Simulation summary

- Cu4P3Se4 [#2]: r2SCAN meta-GGA cell volume per atom 20.1 Å^3/atom
- Ca2Pt2In [#15]: r2SCAN+rVV10 cell volume per atom 22.3 Å^3/atom
- Zr6Pd7Al16 [#225]: r2SCAN meta-GGA cell volume per atom 16.3 Å^3/atom
- KLi2SbS4 [I-42m]: r2SCAN+rVV10 cell volume per atom 23.4 Å^3/atom